First-principles data

We ran DD-PBE0 on HSE06 geometries on the C-La pair (C(O)–La(Hf)) in monoclinic HfO2 [P2_1/c] (charge 0, spin 1/2, on the O site with 4 Hf at a mean 2.20 Å, about C1 symmetry, nucleus: O with 3 Hf at 2.02 to 2.14 Å, 4.49 Å from the atom with the most spin) and found that its isotropic ¹⁷O hyperfine constant A_iso is -11.6 MHz, its axial component of the ¹⁷O hyperfine tensor, (A∥ − A_iso)/2 is -2.53 MHz, its C_Q(¹⁷O) is -1.00 MHz and its Voronoi spin population of the atom is 0.015 electrons. We ran HSE06 hybrid DFT on Cr substituting for Hf (Cr(Hf)) in ordered Hf0.5Zr0.5O2 [Pc] (polar orthorhombic phase, Hf and Zr in alternate (001) planes, charge +1, spin 1/2, about C1 symmetry, nucleus: O with 1 Cr at 1.83 Å, 1 Hf at 2.09 Å and 1 Zr at 2.24 Å, 1.83 Å from the atom with the most spin) (remark: may be spin-contaminated) and found that its isotropic ¹⁷O hyperfine constant A_iso is 4.37 MHz, its axial component of the ¹⁷O hyperfine tensor, (A∥ − A_iso)/2 is -5.56 MHz, its C_Q(¹⁷O) is -4.03 MHz, its EFG asymmetry parameter η is 0.27, its Voronoi spin population of the atom is -0.002 electrons and its N_s↑ − N_s↓ in the atom's PAW sphere is -0.001 electrons. We ran r²SCAN on HSE06 geometries on the Ag-vacancy pair (Ag(Zn)–V(O)) in ZnO (zinc oxide) (charge +2, spin 1/2, about Cs symmetry, nucleus: O with 3 Zn at 1.94 to 2.00 Å and 1 Ag at 2.04 Å, 2.04 Å from the atom with the most spin, mean of 2 alike) (remark: in a test radical the isotropic part was over 25% off the all-electron value) and found that its isotropic ¹⁷O hyperfine constant A_iso is -21.8 MHz and its axial component of the ¹⁷O hyperfine tensor, (A∥ − A_iso)/2 is -21.7 MHz. When the Y-Zn pair (Y(Al)–Zn(Al)) in corundum (Al2O3) (charge 0, spin 1/2, about C1 symmetry, nucleus: O with 4 Al at 1.86 to 2.00 Å, 2.48 Å from the atom with the most spin) is calculated with PBEsol on HSE06 geometries, the isotropic ¹⁷O hyperfine constant A_iso is -8.01 MHz, the axial component of the ¹⁷O hyperfine tensor, (A∥ − A_iso)/2 is -16.7 MHz and the Voronoi spin population of the atom is 0.102 electrons.